First-principles data

B2GP-PLYP-D3(BJ)//ωB97X-D3(BJ) gives ClO3⁻ formation by electron attachment to gas-phase ClO3F with loss of a neutral fluorine atom (remark: not checked against measurements) a thermodynamic threshold energy at 0 K of -1.47 eV.

B2GP-PLYP-D3(BJ)//ωB97X-D3(BJ) predicts that the gas-phase dissociative ionization e⁻ + AsH2(SiH3) → AsH(SiH3)⁺ (rearranged) + H + 2 e⁻ (remark: not checked against measurements) has a thermodynamic threshold energy at 0 K of 11.03 eV.

B2GP-PLYP-D3(BJ)//ωB97X-D3(BJ) predicts that the gas-phase dissociative ionization e⁻ + GeF4(py) → GeF3(py)⁺ + F + 2 e⁻ (py: pyridine) (remark: not checked against measurements) has a thermodynamic threshold energy at 0 K of 11.37 eV.

B2GP-PLYP-D3(BJ)//ωB97X-D3(BJ) predicts that the gas-phase dissociative electron attachment e⁻ + CuCl(NCMe) → CuCl⁻ + MeCN (NCMe: acetonitrile) (remark: not checked against measurements) has a thermodynamic threshold energy at 0 K of 0.57 eV.

ωB97M-V//ωB97X-D3(BJ) predicts that e + RuBr(CO)2 → Br + Ru(CO)2+ + 2e (dissociative ionization, gas phase) (remark: not checked against measurements) has a thermodynamic threshold energy at 0 K of 10.63 eV.

B2GP-PLYP-D3(BJ)//ωB97X-D3(BJ) gives the electron-induced dipolar dissociation of gaseous CFBr2I into F⁻ and CBr2I⁺ (remark: not checked against measurements) a thermodynamic threshold energy at 0 K of 8.50 eV.

ωB97M-V//ωB97X-D3(BJ) gives dissociative attachment of a free electron to an isolated AuI molecule producing Au and I⁻ (remark: not checked against measurements) a thermodynamic threshold energy at 0 K of -0.68 eV.

ωB97M-V//ωB97X-D3(BJ) gives the gas-phase dissociative ionization e⁻ + AlH3(SMe2) → AlH3⁺ + Me2S + 2 e⁻ (remark: not checked against measurements) a thermodynamic threshold energy at 0 K of 11.24 eV.

CCSD(T)//ωB97X-D3(BJ) gives the gas-phase dissociative ionization e⁻ + dmbd → CH3C(CH2)CCH2 + CH3⁺ + 2 e⁻ (parent molecule: 2,3-dimethyl-1,3-butadiene) a thermodynamic threshold energy at 0 K of 13.73 eV.

B2GP-PLYP-D3(BJ)//ωB97X-D3(BJ) predicts that the gas-phase dissociative electron attachment e⁻ + TiCl3(OiPr) → TiCl2(OiPr) + Cl⁻ (remark: not checked against measurements) has a thermodynamic threshold energy at 0 K of 0.66 eV.

B2GP-PLYP-D3(BJ)//ωB97X-D3(BJ) gives the gas-phase ion-pair formation e⁻ + C6H5Cl → Ph⁺ + Cl⁻ + e⁻ (parent molecule: chlorobenzene) (remark: not checked against measurements) a thermodynamic threshold energy at 0 K of 8.79 eV.

r2SCAN-D4//ωB97X-D3(BJ) predicts that the gas-phase ion-pair formation e⁻ + Ir(dmae) → Ir⁻ + dmae⁺ (rearranged) + e⁻ (dmae: 2-dimethylaminoethoxo) (remark: not checked against measurements) has a thermodynamic threshold energy at 0 K of 6.89 eV.

r2SCAN-D4//ωB97X-D3(BJ) predicts that the gas-phase dissociative electron attachment e⁻ + LaH(vinyl)2 → LaH(vinyl) + C2H3⁻ (remark: not checked against measurements) has a thermodynamic threshold energy at 0 K of 2.65 eV.

PBE0-D3(BJ)//ωB97X-D3(BJ) predicts that the gas-phase dissociative electron attachment e⁻ + ZrFCl3 → ZrCl3 + F⁻ (remark: not checked against measurements) has a thermodynamic threshold energy at 0 K of 3.15 eV.

ωB97M-V//ωB97X-D3(BJ) gives F⁺ fragment ion production via e⁻ + SiHFCl → SiHCl + F⁺ + 2e⁻ in the gas phase (remark: not checked against measurements) a thermodynamic threshold energy at 0 K of 22.40 eV.

B2GP-PLYP-D3(BJ)//ωB97X-D3(BJ) gives the gas-phase dissociative ionization e⁻ + SeH(NEtMe) → Se(NEtMe) + H⁺ + 2 e⁻ (remark: not checked against measurements) a thermodynamic threshold energy at 0 K of 16.18 eV.

CCSD(T)//ωB97X-D3(BJ) gives the gas-phase electron-impact dissociative ionization e + CoF(CO)2 → CoF(CO)⁺ + CO + 2e (remark: not checked against measurements; a large triples correction) a thermodynamic threshold energy at 0 K of 9.70 eV.

PBE0-D3(BJ)//ωB97X-D3(BJ) gives Cl⁺ fragment ion production via e⁻ + NbFCl4 → NbFCl3 + Cl⁺ + 2e⁻ in the gas phase (remark: not checked against measurements) a thermodynamic threshold energy at 0 K of 16.02 eV.

PBE0-D3(BJ)//ωB97X-D3(BJ) gives e + MoOS → S + MoO+ + 2e (dissociative ionization, gas phase) (remark: not checked against measurements; a ground state's spin is unsure) a thermodynamic threshold energy at 0 K of 12.31 eV.

B2GP-PLYP-D3(BJ)//ωB97X-D3(BJ) predicts that e + CoCl(NH2) → Cl + Co(NH2)+ + 2e (dissociative ionization, gas phase) (remark: not checked against measurements; an electronic state is unsure) has a thermodynamic threshold energy at 0 K of 11.80 eV.

CCSD(T)//ωB97X-D3(BJ) gives the BFBr + F⁻ channel of DEA to gaseous BF2Br (remark: not checked against measurements) a thermodynamic threshold energy at 0 K of 3.83 eV.

CCSD(T)//ωB97X-D3(BJ) predicts that the gas-phase dissociative ionization e⁻ + BBr3(OMe2) → BBr3 + Me2O⁺ + 2 e⁻ (remark: not checked against measurements) has a thermodynamic threshold energy at 0 K of 10.55 eV.

B2GP-PLYP-D3(BJ)//ωB97X-D3(BJ) predicts that the gas-phase dissociative electron attachment e⁻ + TaOBr → TaBr⁻ + O (remark: not checked against measurements; a ground state's spin is unsure) has a thermodynamic threshold energy at 0 K of 6.87 eV.

r2SCAN-D4//ωB97X-D3(BJ) gives the gas-phase dissociative ionization e⁻ + GeMe → Ge + CH3⁺ + 2 e⁻ (remark: not checked against measurements; an atom's spin-orbit lowering may be too small) a thermodynamic threshold energy at 0 K of 12.65 eV.

ωB97M-V//ωB97X-D3(BJ) predicts that the gas-phase dissociative ionization e⁻ + Si(iBu)F2 → Si(iBu)F + F⁺ + 2 e⁻ (remark: not checked against measurements) has a thermodynamic threshold energy at 0 K of 22.45 eV.

CCSD(T)//ωB97X-D3(BJ) gives F⁺ fragment ion production via e⁻ + RuH2F → RuH2 + F⁺ + 2e⁻ in the gas phase (remark: not checked against measurements; a species has a lower, rearranged form) a thermodynamic threshold energy at 0 K of 21.49 eV.

PBE0-D3(BJ)//ωB97X-D3(BJ) gives the gas-phase electron-impact dissociative ionization e + Mo(CO)2(PH3) → Mo(CO)(PH3)⁺ + CO + 2e (remark: not checked against measurements) a thermodynamic threshold energy at 0 K of 8.57 eV.

CCSD(T)//ωB97X-D3(BJ) predicts that the gas-phase dissociative ionization e⁻ + SiF(NHMe) → Si(NHMe)⁺ + F + 2 e⁻ (remark: not checked against measurements) has a thermodynamic threshold energy at 0 K of 12.94 eV.

B2GP-PLYP-D3(BJ)//ωB97X-D3(BJ) predicts that the gas-phase dissociative ionization e⁻ + Hnacnac → nacnac⁺ (rearranged) + H + 2 e⁻ (parent molecule: N,N'-dimethyl-2,4-pentanediimine (enamine), nacnac: the neutral radical of the N,N'-dimethyl-2,4-pentanediiminato ligand) (remark: this method's mean absolute error is over its lab check's limit) has a thermodynamic threshold energy at 0 K of 8.22 eV.

PBE0-D3(BJ)//ωB97X-D3(BJ) predicts that Ge(OH)3⁻ formation by electron attachment to gas-phase GeF(OH)3 with loss of a neutral fluorine atom (remark: not checked against measurements) has a thermodynamic threshold energy at 0 K of 2.92 eV.

PBE0-D3(BJ)//ωB97X-D3(BJ) gives the gas-phase ion-pair formation e⁻ + Mg(iPr-amd)2 → Mg(iPr-amd)⁺ + iPr-amd⁻ + e⁻ (iPr-amd: N,N'-diisopropylacetamidinato) (remark: not checked against measurements) a thermodynamic threshold energy at 0 K of 8.37 eV.

ωB97M-V//ωB97X-D3(BJ) predicts that the gas-phase dissociative electron attachment e⁻ + Sr(C5Me5) → Sr + C5Me5⁻ (remark: not checked against measurements) has a thermodynamic threshold energy at 0 K of 1.19 eV.